{"formula": "α-alumina", "case": "germanium at the aluminum position, spin magnetic moments of 1 and 0 μB in charge states 0 and -1, respectively", "xc": "DD-r2SCAN", "remark": "one charge is never the lowest (negative U)", "transition level above valence band (0/-1) [eV]": 6.43, "transition level below conduction band (0/-1) [eV]": 3.72}
{"formula": "wurtzite aluminum nitride", "sg": "P6_3mc", "case": "gold at the aluminum position, spin magnetic moments of 1 and 0 μB in charge states -1 and -2, respectively", "xc": "HISS", "remark": "this method missed its lab check", "transition level above valence band (-1/-2) [eV]": 3.20, "transition level below conduction band (-1/-2) [eV]": 3.42}
{"formula": "monoclinic zirconia", "sg": "P2_1/c", "case": "silicon at the zirconium position neighboring chlorine at the oxygen position, charge-state-specific ground-state geometry", "xc": "r2SCAN meta-GGA", "remark": "not checked against measurements", "transition level above valence band (+1/-1) [eV]": 4.10, "pressure coefficient of the transition level's height above the valence band (+1/-1) [meV/GPa]": 5, "pressure coefficient of the transition level's depth below the conduction band (+1/-1) [meV/GPa]": -4}
{"formula": "HZO (HfZrO4)", "sg": "P-1", "case": "chromium interstitial defect, atomically ordered alloy", "xc": "r2SCAN with HSE06 band edges", "remark": "a lower state may be missing; less sure for a partly filled d or f shell; an unsure finite-size correction; the carriers may be the host's own; a charge may not be stable; the host's gap may be too narrow", "transition level above valence band (+5/+4) [eV]": 0.35, "transition level below conduction band (+5/+4) [eV]": 5.03}
{"formula": "rhombohedral perovskite lanthanum aluminate", "case": "silicon at the oxygen position", "xc": "r2SCAN with HSE06 band edges", "remark": "r2SCAN misplaces the host's 4f levels; an unsure finite-size correction; a charge may not be stable; the host's gap may be too narrow", "transition level above valence band (+4/+3) [eV]": 3.20, "transition level below conduction band (+4/+3) [eV]": 2.12}
{"formula": "ferroelectric strontium bismuth tantalate", "case": "platinum at the strontium position", "xc": "DD-RSH-CAM", "remark": "spin-orbit coupling matters here, and is left out; less sure for a partly filled d or f shell", "transition level above valence band (+2/0) [eV]": 1.46, "transition level below conduction band (+2/0) [eV]": 2.97, "transition level above valence band (0/-2) [eV]": 3.59, "transition level below conduction band (0/-2) [eV]": 0.85}
{"formula": "wurtzite gallium nitride", "case": "hydrogen interstitial defect neighboring manganese at the gallium position, spin magnetic moments of 4 and 5 μB in charge states +1 and 0, respectively", "xc": "DD-r2SCAN", "transition level above valence band (+1/0) [eV]": 1.24, "transition level below conduction band (+1/0) [eV]": 2.45}
{"formula": "stibnite antimony trisulfide", "case": "chromium at the antimony position, substitutional on Wyckoff letter c (multiplicity 4), sulfur coordination number 5, mean neighbour distance 2.70 Å", "xc": "r2SCAN+rVV10 with HSE06 band edges", "remark": "less sure for a partly filled d or f shell; this method missed its lab check", "transition level above valence band (0/-1) [eV]": 1.38, "transition level below conduction band (0/-1) [eV]": 0.45}
{"formula": "silicon carbodiimide nitride (Si2CN4)", "sg": "Aea2", "case": "molybdenum at the carbon position", "xc": "HSE06 hybrid DFT", "remark": "less sure for a partly filled d or f shell; the host's gap may be too narrow", "transition level above valence band (+2/+1) [eV]": 1.45, "transition level below conduction band (+2/+1) [eV]": 4.34, "transition level above valence band (+1/0) [eV]": 2.64, "transition level below conduction band (+1/0) [eV]": 3.14, "transition level above valence band (0/-1) [eV]": 3.09, "transition level below conduction band (0/-1) [eV]": 2.69}
{"formula": "polar orthorhombic hafnium oxide", "sg": "Pca2_1", "case": "silicon at the hafnium position neighboring aluminum at the hafnium position, charge-state-specific ground-state geometry", "xc": "HSE06 hybrid DFT", "remark": "not checked against measurements", "transition level above valence band (-1/-3) [eV]": 5.19, "pressure coefficient of the transition level's height above the valence band (-1/-3) [meV/GPa]": 25, "pressure coefficient of the transition level's depth below the conduction band (-1/-3) [meV/GPa]": -16}
{"formula": "hexagonal lanthanum oxide", "sg": "P-3m1", "case": "germanium at the lanthanum position, spin magnetic moments of 0 and 1 μB in charge states +1 and 0, respectively", "xc": "r2SCAN meta-GGA", "remark": "one charge is never the lowest (negative U); this method missed its lab check", "transition level above valence band (+1/0) [eV]": 3.18, "transition level below conduction band (+1/0) [eV]": 1.05}
{"formula": "Al3InAs4", "sg": "P-43m", "case": "zinc at the aluminum position, atomically ordered alloy", "xc": "HSE06 hybrid DFT", "remark": "may be too deep; not checked against measurements", "transition level above valence band (0/-1) [eV]": 0.28, "transition level below conduction band (0/-1) [eV]": 1.87}
{"formula": "1T-SnSe2 (monolayer, free-standing), defect: Pd adatom", "xc": "dielectric-dependent range-separated hybrid r2SCAN", "remark": "the adatom has sunk in, nearly as a split interstitial; such values missed their lab check", "transition level above valence band (+1/0) [eV]": 0.88, "transition level below conduction band (+1/0) [eV]": 1.48, "transition level relative to the vacuum level (+1/0) [eV]": -6.17}
{"formula": "cubic scandium oxide", "case": "tantalum interstitial defect", "xc": "G0W0 from r2SCAN + r2SCAN relaxation energies", "remark": "a lower state may be missing; spin-orbit coupling matters here, and is left out; less sure for a partly filled d or f shell; an unsure finite-size correction; the host's gap may be too narrow; not converged with the cell's size; not checked against measurements", "transition level above valence band (+5/+4) [eV]": 2.85}
{"formula": "AlGa3P4", "sg": "P-43m", "case": "lithium at the aluminum position, atomically ordered alloy", "xc": "DD-RSH-CAM", "remark": "not converged with the cell's size; a charge may not be stable", "transition level above valence band (0/-1) [eV]": 0.49, "transition level below conduction band (0/-1) [eV]": 1.88, "transition level above valence band (-1/-2) [eV]": 0.66, "transition level below conduction band (-1/-2) [eV]": 1.72}
{"formula": "rhombohedral BaTiO3", "sg": "R3m", "case": "Au on Ba's site", "xc": "G0W0 from r2SCAN + r2SCAN relaxation energies", "remark": "spin-orbit coupling matters here, and is left out; less sure for a partly filled d or f shell; the carriers may be the host's own; a charge may not be stable; the host's gap is unsure; a doubtful quasiparticle; not converged with the cell's size; not checked against measurements", "transition level above valence band (+3/+2) [eV]": 0.00}